formula & symmetry & case & theory & remark & result \\
\hline
In2Al2BAs5 & R3m & neutral In vacancy (site 1 of 2), 40-atom cell, from the pure elements & PET-OMat-S (machine-learned potential) & - & formation enthalpy 1.7 eV \\
tetragonal AgLaF$_{4}$(101) & P4/mmm & t$_{film}$ = 9.9 Å & r2SCAN+D3(BJ) & - & E$_{vac}$ − E$_{CBM}$ 2.8 eV \\
monoclinic Al$_{3}$Cu$_{8}$(100) & C2/m & t$_{film}$ = 8.0 Å & LDA & doubtful & N(E) within ~0.2 eV of E$_{F}$ 0.353 states/eV per atom \\
WTa$_{2}$ & - & (001) surface slab, approx. thickness 10 Å, V instead of the outermost Ta & PBEsol & - & total magnetic moment per atom 0.3 μB per atom \\